Calculated properties

- K2SiF6, (110) film, about 12 Å thick, with Br for the outermost F: DFT (PBE) electron affinity 2.47 eV
- hexagonal C₂CrNb (space group P6̄m2): DFT (PBE) volume 10.0 Å³/atom
- rhombohedral ordered Sn₀.₂Si₀.₈C (space group R3m): PET-OMat-S (machine-learned potential) bulk modulus 179 GPa
- hexagonal AuLi₂P(0001) surface (space group P6₃/mmc), 3.9 Å film: DFT (PBE) calculated band gap 0.00 eV
- ordered Ta₀.₅Nb₀.₅Tc, (110) slab, about 9 Å thick, with Hf for the outermost Ta: DFT (r2SCAN) calculated band gap 0.00 eV
- Ba2ZrNbO6 (space group P4/mmm), neutral Ba vacancy, 30-atom cell: DFT (PBEsol) density of states within about 0.4 eV of the Fermi level 0.091 states/eV per atom
- orthorhombic GePdPtSi(0 1 0) surface (space group Pmc2₁), 18.3 Å film: MS2 (remark: doubtful: it includes the strain energy of another functional's geometry) surface energy 1.83 J/m2
- orthorhombic MoTa(0 1 0) surface (space group Cmmm), 11.7 Å film: DFT (PBE) density of states within about 0.2 eV of the Fermi level 0.831 states/eV per atom
- tetragonal GaHf₂ (space group I4/mcm), neutral antisite Ga on the Hf sublattice, 24-atom cell: DFT (PBE) mean outward shift of the defect site's first shell of neighbours 0.023 Å, largest shift of a host atom 0.067 Å
- In3GaTe4 (space group I-42m): HSEsol calculated band gap 0.28 eV
- corundum-type In₂O₃(0001) surface (space group R3̄c), 9.8 Å film: DFT (PBE) electron affinity 5.02 eV [expt.: In2O3 (Ia-3): electron affinity = 4.45 eV]
- hexagonal Ba₆NaSc (space group P6̄m2), neutral native Sc interstitial, 24-atom cell, from the pure elements: PET-OMAD-S (machine-learned potential) formation energy 1.40 eV
- zinc-blende Si₀.₅Ge₀.₅ (space group F4̄3m), substitutional Ga impurity at the Si site, 1 in 16: DFT (PBEsol) substitution energy 0.15 eV
- β-Ga₂O₃(1 0 0) surface, 17.9 Å film: DFT (PBEsol) calculated smallest direct gap 2.214 eV [expt.: bulk Ga2O3 (β, C2/m): smallest direct gap = 4.9 eV (ARPES)]
- tetragonal LaMn₂Si₂(1 0 1) surface (space group I4/mmm), 3.7 Å film: DFT (r2SCAN) density of states within about 0.2 eV of the Fermi level 0.799 states/eV per atom, spin polarisation near the Fermi level -40.44 %, largest spin moment on one atom 3.577 μB
- ZrSiC2 (space group R3m): DFT (PBE) hole mass (harmonic mean over directions) 0.737 m_e
- orthorhombic NiSi₂Ti (space group Pmmn): DFT-LDA (remark: doubtful: it includes the strain energy of another functional's geometry) formation energy -0.58 eV/atom
- monoclinic MgO₃Si(1 0 0) surface (space group C2/m), 5.2 Å film: DFT (PBE) ionization potential 6.31 eV
- rhombohedral NiPd(112̄0) surface (space group R3̄m), 8.1 Å film: DFT (PBEsol) (remark: doubtful: it includes the strain energy of another functional's geometry) surface energy 2.26 J/m2
- ZrNbF6 (space group Fm-3m): DFT-LDA (remark: doubtful) density of states within about 0.4 eV of the Fermi level 0.804 states/eV per atom
- fcc Pd(0 0 1) surface, 3.9 Å film: DFT (PBEsol) work function 5.24 eV [expt.: Pd (Fm-3m): work function = 5.1 eV]
- cubic NbRu₂Ti(1 1 0) surface (space group Fm3̄m), 4.4 Å film: DFT (PBEsol) surface energy 2.35 J/m2
- RePtS2Te2 (space group Imm2): PET-MAD-S 1.6 (machine-learned potential) volume 23.9 Å³/atom
- orthorhombic ordered Ta₀.₂₅Nb₀.₇₅S₂ (space group Cmmm): DFT (r2SCAN) formation energy -1.08 eV/atom